Simulation summary

crystal & symmetry & case & theory & remark & result \\
\hline
alpha-Al2O3 & R-3c & Ge on Al's site next to Zr on Al's site & PBE0 & some electrons of Ge_Al–Zr_Al(-3) may be the host's own & triple acceptor level (3-/2-) above E$_{v}$ 8.32 eV \\
Be2SeS & I-42d & Cl on S's site & r²SCAN with HSE06 band edges & - & transition level (-/+) above E$_{v}$ 3.46 eV; transition level (-/+) below E$_{c}$ 0.24 eV \\
monoclinic Mg$_{6}$Se$_{5}$S & C2/m & $\mathrm{Mg_{i}}$ defect & r²SCAN with HSE06 band edges & further charges may be stable & double donor level (+/2+) above E$_{v}$ 2.61 eV; double donor level (+/2+) below E$_{c}$ 0.17 eV \\
monoclinic InAl$_{2}$P$_{3}$ & Cc & $\mathrm{V_{P}}$ defect, site 4a at 0.14 0.09 0.39 & DD-RSH-CAM & - & transition level (+/3+) above E$_{v}$ 0.30 eV; transition level (+/3+) below E$_{c}$ 2.17 eV; donor level (0/+) above E$_{v}$ 1.55 eV; donor level (0/+) below E$_{c}$ 0.92 eV; acceptor level (-/0) above E$_{v}$ 1.58 eV; acceptor level (-/0) below E$_{c}$ 0.89 eV \\
cubic SnTe$_{3}$O$_{8}$ & Ia$\bar{3}$ & $\mathrm{C_{O}}$ defect, site 16c at 0.17 0.17 0.17 & r²SCAN with HSE06 band edges & further charges may be stable & transition level (2-/4+) above E$_{v}$ 2.84 eV; transition level (2-/4+) below E$_{c}$ 1.81 eV \\
Ba2CaAl2As4 & C2/m & La on Ca's site & DFT-HSE06 & - & donor level (0/+) above E$_{v}$ 0.82 eV; donor level (0/+) below E$_{c}$ 0.01 eV \\
BaAgScS3 & Pnma & N on S's site, site 4c at 0.41 0.25 0.07 & r²SCAN with HSE06 band edges & - & acceptor level (-/0) above E$_{v}$ 0.04 eV; acceptor level (-/0) below E$_{c}$ 1.85 eV \\
4H-silicon carbide & P6$_{3}$mc & $\mathrm{Si_{C}}$ defect, site 2a at 0 0 0.19 & r²SCAN with HSE06 band edges & - & donor level (0/+) above E$_{v}$ 0.56 eV; donor level (0/+) below E$_{c}$ 2.58 eV \\
Ga2AlSb3 & I-4m2 & Ga vacancy & r²SCAN+rVV10 with HSE06 band edges & - & acceptor level (-/0) above E$_{v}$ 0.02 eV; acceptor level (-/0) below E$_{c}$ 1.16 eV; double acceptor level (2-/-) above E$_{v}$ 0.39 eV; double acceptor level (2-/-) below E$_{c}$ 0.79 eV; triple acceptor level (3-/2-) above E$_{v}$ 0.67 eV; triple acceptor level (3-/2-) below E$_{c}$ 0.51 eV \\
orthorhombic KBi$_{2}$CuS$_{4}$ & Cmc2$_{1}$ & $\mathrm{Sn_{Bi}}$ defect, site 4a at 0 0.35 0.21 & r²SCAN with HSE06 band edges & further charges may be stable & transition level (-/+) above E$_{v}$ 0.76 eV; transition level (-/+) below E$_{c}$ 0.74 eV \\
rhombohedral ScSiSe$_{3}$ & R$\bar{3}$ & $\mathrm{I_{Se}}$ defect & DD-RSH-CAM & - & donor level (0/+) above E$_{v}$ 2.26 eV; donor level (0/+) below E$_{c}$ 0.11 eV \\
orthorhombic barium titanate & Amm2 & $\mathrm{H_{i}}$ defect & DFT-HSE06 & further charges may be stable; By its imaginary polar vibration the perfect crystal would distort at 0 K, and these numbers are for the undistorted form & donor level (0/+) above E$_{v}$ 3.33 eV; donor level (0/+) below E$_{c}$ 0.59 eV \\